DFT results

monoclinic HfO2 [P21/c], interstitial Co, net spin 1 μB at charge 0 and 0 μB at charge -1
functional: DD-r²SCAN
ΔQ (0/-1): 3.07 amu^½ Å
maximum ionic displacement between the 0 and -1 charge states: 0.17 angstrom

β-silicon nitride, H$_{\mathrm{i}}$–O$_{\mathrm{i}}$ pair, spin magnetic moments of 1 and 0 μB in charge states 0 and -1, respectively, metastable in charge state 0
functional: DD-r²SCAN
remark: one charge is never the lowest (negative U)
ΔQ (0/-1): 2.95 amu^½ Å
maximum ionic displacement between the 0 and -1 charge states: 0.44 angstrom

4H-silicon carbide [#186], Mg$_{\mathrm{Si}}$, at the k site of Si, total magnetic moment 1 μ_B for q = -1 and 0 μ_B for q = -2
functional: DD-r²SCAN
ΔQ (-1/-2): 0.78 amu^½ Å
maximum ionic displacement between the -1 and -2 charge states: 0.07 angstrom

α-quartz silica, S$_{\mathrm{O}}$–V$_{\mathrm{O}}$ pair, spin magnetic moments of 1 and 0 μB in charge states +1 and 0, respectively, metastable in charge state +1
functional: DD-r²SCAN
remark: one charge is never the lowest (negative U)
ΔQ (+1/0): 1.93 amu^½ Å
maximum ionic displacement between the +1 and 0 charge states: 0.13 angstrom